reduced-density amorphous InGaZnO4 (ρ = 5.53 g cm⁻³), O atom (neighbours Ga at 1.85 Å (which has 4 O), Zn at 2.04 Å (5 O), In at 2.10 Å (6 O); 3.09 Å from the defect) at an O vacancy holding one H (charge -1; as H on metal; the missing O was bonded to 2 In, 1 Ga and 1 Zn; nearest metals Zn at 1.6 Å, In at 2.0 Å, In at 2.7 Å, Ga at 3.3 Å and Zn at 3.4 Å)
functional: LAK on r2SCAN geometries
remark: such values missed their lab check; a learned potential made the glass; metals trap two of the electrons, and in HSE06 such forms are almost never as stable as charge +1; includes a lasting rearrangement of the glass
quadrupole coupling C_Q of ¹⁷O: 3.71 MHz
field-gradient asymmetry η: 0.53